{"formula": "rubidium cadmium zinc sulfide Rb2CdZn2S4", "sg": "C2/m, No. 12", "case": "(010) surface, 7.7-Å-thick slab", "xc": "r2SCAN", "computed smallest direct gap [eV]": 2.093}
{"formula": "Mg3HfTi2Pd6", "sg": "Cmmm", "xc": "MACE-MPA-0 (machine-learned potential)", "volume [Å³/atom]": 16.7}
{"formula": "CaPt2Ga2", "sg": "I4/mmm", "case": "(100) surface, 8.2 Å film", "xc": "HSE06", "work function [eV]": 3.80}
{"formula": "V-Sn compound V8Sn", "sg": "I4/mmm, No. 139", "case": "(101) surface, 11.5-Å-thick slab", "xc": "LDA", "density of states within about 0.2 eV of the Fermi level [states/eV per atom]": 1.167}
{"formula": "tantalum titanium chromium phosphide Ta2TiCr3P3", "sg": "Amm2, No. 38", "xc": "PBEsol", "formation energy [eV/atom]": -0.88}
{"formula": "cesium sodium vanadium oxide Cs2NaVO4", "sg": "P2_1/m, No. 11", "case": "(010) surface, 6.1-Å-thick slab", "xc": "r2SCAN+D3(BJ)", "remark": "doubtful: it includes the strain energy of another functional's geometry", "surface energy [J/m2]": 0.40}
{"formula": "PdRuF6", "sg": "R-3", "case": "Os substituting for Ru, 1 in 4", "xc": "r2SCAN+rVV10", "remark": "doubtful: the cells may be in different spin or electronic states, so their differences needn't come from the stated change", "density of states within about 0.4 eV of the Fermi level [states/eV per atom]": 0.379, "spin polarisation near the Fermi level [%]": -55.46, "net spin moment of the cell [μB]": 4.005}
{"formula": "Mg-Zr-Mo compound MgZr2Mo", "sg": "P4/mmm, No. 123", "case": "(110) surface, 9.6-Å-thick slab", "xc": "PBEsol", "density of states within about 0.2 eV of the Fermi level [states/eV per atom]": 1.113}
{"formula": "Cd4 Mg2 S2 Se3 Te1", "sg": "Cm, No. 8", "xc": "PET-OMAD-S (machine-learned potential)", "shear modulus (Hill average) [GPa]": 14.47, "Young's modulus (Hill average) [GPa]": 39.57, "highest zone-centre vibration of the computed cell [cm⁻¹]": 330.9, "energy of mixing from Mg2Cd4Se5Te and Mg2Cd4S5Te in the Cm structure [meV/atom]": -3.233, "Poisson's ratio (Hill average)": 0.367, "longitudinal speed of sound in a polycrystal [km/s]": 3.828}
{"formula": "BaO3", "sg": "Aea2", "case": "(010) surface, 14.3 Å film", "xc": "HSE06", "computed smallest direct gap [eV]": 4.293}
{"formula": "Cs-Rb-Ag-Bi compound CsRb2Ag3Bi2", "sg": "R-3m, No. 166", "case": "platinum substitutional on silver (Pt_Ag), 1 out of 12", "xc": "HSE06", "computed widest gap near the Fermi level [eV]": 0.713, "computed gap between filled and empty levels [eV]": 0.351, "net spin moment of the cell [μB]": 1, "largest spin moment on one atom [μB]": 0.329}
{"formula": "YNpSb2", "sg": "P4/mmm", "case": "(110) surface, 6.1 Å film", "xc": "PBEsol+SOC", "surface energy [J/m2]": 0.71}